* SrCO₃(010) surface [P2₁/m], 10.1 Å thick film: DFT-HSE06 mean distance to the nearest neighbour 1.521 Å, distance between the film's outermost nuclei 9.589 Å, shortest distance between two atoms 1.262 Å
* ScCoGe, (101̄0)-oriented film, about 11 Å thick, orientation given in the ordered crystal's axes, with yttrium in place of the outermost scandium: DFT-PBEsol mean distance to the nearest neighbour 2.514 Å, height between the outermost atoms 10.29 Å, distance from a replaced site to the nearest atom of the rest of the film 2.740 Å
* Y₅Ir₂, (001)-oriented film, approximately 7 Å thick, with Co on the outermost Ir sites: DFT-PBEsol mean distance to the nearest neighbour 2.633 Å, height between the outermost atoms 5.633 Å, distance from a replaced site to the nearest atom of the rest of the film 2.473 Å
* CuNiO2, (100) film, about 7 Å thick (on the ordered crystal's own axes), with Na for the outermost Cu: DFT-PBEsol mean distance to the nearest neighbour 1.945 Å, height between the outermost atoms 5.974 Å, distance from a replaced site to the nearest atom of the rest of the film 2.242 Å